{"formula": "C15 ZrCo2", "case": "+1.5% biaxial strain in the (001) plane", "xc": "hybrid DFT (HSE06)", "D(E) averaged from about 0.2 eV below to about 0.2 eV above E_F [states/eV per atom]": 0.861, "E_strained − E_unstrained [meV per atom]": 4.011, "average in-plane stress (tensile positive) [GPa]": 3.242}
{"formula": "hexagonal Sc4GaC2Pb", "sg": "P-6m2, no. 187", "xc": "DFT (LDA)", "D(E) averaged from about 0.2 eV below to about 0.2 eV above E_F [states/eV per atom]": 0.348}
{"formula": "HfZrCo2Ni2Zn2", "sg": "P-4m2", "xc": "HISS", "D(E) averaged from about 0.2 eV below to about 0.2 eV above E_F [states/eV per atom]": 0.425}
{"formula": "tetragonal ordered Ba0.5Sr0.5CoO3", "sg": "P4/mmm, no. 123", "case": "started as P4/m", "xc": "DFT (r2SCAN)", "D(E) averaged from about 0.2 eV below to about 0.2 eV above E_F [states/eV per atom]": 0.606, "spin polarization P close to the Fermi level [%]": -63.66, "maximum local spin moment [μ_B]": 2.312, "total-energy difference E − E_P4/mmm [meV per atom]": 0.00}
{"formula": "monoclinic ordered MnSi0.5Ge0.5", "sg": "P21, no. 4", "xc": "v2-sregTM", "D(E) averaged from about 0.2 eV below to about 0.2 eV above E_F [states/eV per atom]": 0.487, "spin polarization P close to the Fermi level [%]": -75.53, "maximum local spin moment [μ_B]": 1.149}
{"formula": "trigonal Hf2SnS4Te2", "sg": "P3m1, no. 156", "case": "-1.6% biaxial strain in the (0001) plane", "xc": "revTPSS", "D(E) averaged from about 0.2 eV below to about 0.2 eV above E_F [states/eV per atom]": 0.274}
{"formula": "trigonal Co3CuAl4", "sg": "P3m1, no. 156", "xc": "DFT-PBEsol", "D(E) averaged from about 0.2 eV below to about 0.2 eV above E_F [states/eV per atom]": 0.865, "spin polarization P close to the Fermi level [%]": -41.19, "maximum local spin moment [μ_B]": 1.375}
{"formula": "trigonal NbGe2O6", "sg": "P-31m, no. 162", "xc": "mBEEF", "D(E) averaged from about 0.2 eV below to about 0.2 eV above E_F [states/eV per atom]": 0.399}